compound & space group & method & remark & result \\
\hline
alpha-Hg2MoO4 & C2/c & r2SCAN+rVV10 & - & C44 12.7 GPa; C55 55.2 GPa; C66 5.9 GPa; C15 31.6 GPa; C25 13.5 GPa; C35 51.8 GPa \\
Ca6Cu16N & Im-3m & r²SCAN & - & C11 130 GPa; C12 67.6 GPa; C44 45.0 GPa \\
C$_3$H$_6$Br$_2$Cu$_2$N$_6$ & P2$_1$/m & r2SCAN+rVV10 & elastically unstable & C44 -1.5 GPa; C55 11.3 GPa; C66 5.8 GPa; C15 -2.6 GPa; C25 -5.3 GPa; C35 -7.0 GPa \\
YVSbO$_6$ & Cc & r2SCAN+U & - & C46 -23.9 GPa \\
Dy$_2$NiMnO$_6$ & P2$_1$/c & r2SCAN+U & - & C44 119 GPa; C55 88.7 GPa; C66 101 GPa; C15 -0.4 GPa; C25 -7.0 GPa; C35 12.4 GPa \\
Ba$_6$BiSb$_2$P & P2$_1$/c & r2SCAN+rVV10 & - & C11 37.3 GPa; C12 23.6 GPa; C13 17.2 GPa; C22 55.4 GPa; C23 17.8 GPa; C33 28.8 GPa \\
MgSe$_2$ & Pnnm & r²SCAN & - & C44 17.5 GPa; C55 19.0 GPa; C66 43.1 GPa \\
Na$_6$Be$_8$O$_{11}$ & P$\bar{1}$ & r²SCAN & - & C44 55.4 GPa; C55 45.6 GPa; C66 32.4 GPa; C14 -9.8 GPa; C15 12.4 GPa; C16 -6.3 GPa \\
monoclinic NiWO$_4$ & - & r2SCAN+U & - & C46 -25.5 GPa \\
C$_7$H$_{14}$N$_2$O$_4$ & P$\bar{1}$ & r2SCAN+rVV10 & - & C11 29.0 GPa; C12 16.0 GPa; C13 16.2 GPa; C22 23.2 GPa; C23 10.9 GPa; C33 29.9 GPa \\
Nb$_2$W$_3$B$_2$ & C2/m & r²SCAN & - & C46 -12.3 GPa \\
Co$_2$Rh & C2/m & r²SCAN & - & C44 135 GPa; C55 89.4 GPa; C66 127 GPa; C15 -38.8 GPa; C25 20.7 GPa; C35 33.2 GPa \\
CeHf3O8 & P1 & r²SCAN & - & C24 9.6 GPa; C25 7.0 GPa; C26 11.3 GPa; C34 -5.5 GPa; C35 5.1 GPa; C36 -10.4 GPa \\
TaVPt$_6$ & P4/mmm & r²SCAN & - & C11 372 GPa; C12 203 GPa; C13 205 GPa; C33 366 GPa; C44 139 GPa; C66 143 GPa \\
SrCu2GeS4 & C2 & r²SCAN & - & C11 79.1 GPa; C12 50.3 GPa; C13 22.4 GPa; C22 118 GPa; C23 22.3 GPa; C33 54.3 GPa \\
MgUB2O7 & Pbcm & r²SCAN & - & C11 283 GPa; C12 116 GPa; C13 18.4 GPa; C22 224 GPa; C23 26.7 GPa; C33 125 GPa \\
Pt$_6$CuIn & P4/mmm & r²SCAN & - & C11 284 GPa; C12 204 GPa; C13 203 GPa; C33 284 GPa; C44 76.6 GPa; C66 77.1 GPa \\
WTeBr$_9$ & P2$_1$/m & r2SCAN+U+rVV10 & - & C46 1.3 GPa \\
LiFeSe4O10 & Pnc2 & r2SCAN+U & - & C44 35.5 GPa; C55 30.0 GPa; C66 48.3 GPa \\
LaPdIn$_2$ & Cmcm & r²SCAN & - & C44 34.2 GPa; C55 57.8 GPa; C66 10.4 GPa \\
CePtGa & Pnma & r²SCAN & - & C11 123 GPa; C12 69.0 GPa; C13 78.0 GPa; C22 161 GPa; C23 99.0 GPa; C33 146 GPa \\
Zr$_5$Ru$_6$Sb & Immm & r²SCAN & - & C11 305 GPa; C12 138 GPa; C13 148 GPa; C22 310 GPa; C23 137 GPa; C33 300 GPa \\
Ba$_6$RuAu & R$\bar{3}$ & r²SCAN & - & C15 -2.2 GPa \\
FePt8Cu2 & C2/m & r²SCAN & - & C44 107 GPa; C55 57.2 GPa; C66 104 GPa; C15 -17.0 GPa; C25 2.7 GPa; C35 9.5 GPa \\
Ni$_2$IrSn$_4$ & C2/m & r²SCAN & - & C44 67.3 GPa; C55 60.8 GPa; C66 48.0 GPa; C15 -19.6 GPa; C25 7.6 GPa; C35 -4.4 GPa \\
Na$_2$NpHfN$_4$ & P2/m & r²SCAN & - & C46 -16.1 GPa \\
Rb$_2$Ti$_4$O$_9$ & C2/m & r²SCAN & - & C46 -7.3 GPa \\
LuMoO$_4$Cl & P$\bar{1}$ & r²SCAN & - & C45 7.4 GPa; C46 1.8 GPa; C56 -9.2 GPa \\
Sc$_2$Mn$_3$Fe & Cmcm & r²SCAN & - & C11 177 GPa; C12 31.4 GPa; C13 27.0 GPa; C22 136 GPa; C23 43.9 GPa; C33 173 GPa \\
Mg$_2$InBi & P2$_1$/m & r2SCAN+rVV10 & - & C44 15.8 GPa; C55 13.3 GPa; C66 17.1 GPa; C15 2.3 GPa; C25 -0.1 GPa; C35 -4.3 GPa \\
Sc2AgZn & Pmma & r²SCAN & - & C44 56.2 GPa; C55 27.3 GPa; C66 59.8 GPa \\
RuIrGe$_2$ & Pmc2$_1$ & r²SCAN & - & C44 93.1 GPa; C55 121 GPa; C66 104 GPa \\